Calculated properties

[r2SCAN] YRu2Ge2 (space group I4/mmm): density of states within about 0.4 eV of the Fermi energy = 0.486 states/eV per atom
[HSE06] BaIr2Sn2 (space group Cmme): density of states within about 0.4 eV of the Fermi energy = 0.449 states/eV per atom
[PBEsol] CaSn2Sb2 (space group P21/m) (remark: doubtful): density of states within about 0.4 eV of the Fermi energy = 0.451 states/eV per atom
[HSE06] CaZrFe4Si4 (space group P4/mmm): density of states within about 0.4 eV of the Fermi energy = 0.284 states/eV per atom, DOS spin polarization near EF = -30.11 %
[HSE06] SrMg2Au4Al (space group R-3m), neutral aluminum interstitial, 32-site supercell: density of states within about 0.4 eV of the Fermi energy = 0.292 states/eV per atom
[r2SCAN+SOC] ordered NbWS2.5Se1.5 (space group P1), arsenic-for-selenium substitution (site 3 of 3), substituted fraction x = 1/6: density of states within about 0.4 eV of the Fermi energy = 0.501 states/eV per atom
[HSE06] Ta2Nb2Ru (space group I4/mmm), scandium-for-tantalum substitution, substituted fraction x = 1/10: density of states within about 0.4 eV of the Fermi energy = 0.547 states/eV per atom
[PBEsol] In5AlN3P3 (space group P3m1): density of states within about 0.4 eV of the Fermi energy = 0.068 states/eV per atom
[HSE06] L12 TiPt3, rhenium-for-platinum substitution, substituted fraction x = 1/24: density of states within about 0.4 eV of the Fermi energy = 0.284 states/eV per atom
[HSE06] AgIn (space group P6/mmm): density of states within about 0.4 eV of the Fermi energy = 0.317 states/eV per atom
[r2SCAN+SOC] Ba2ZnGa3Al4 (space group P-4m2), neutral antisite aluminum on the gallium sublattice (4-fold site), 30-site supercell: density of states within about 0.4 eV of the Fermi energy = 0.269 states/eV per atom
[r2SCAN] Co2PtCu2Al3 (space group Pmm2): density of states within about 0.4 eV of the Fermi energy = 0.448 states/eV per atom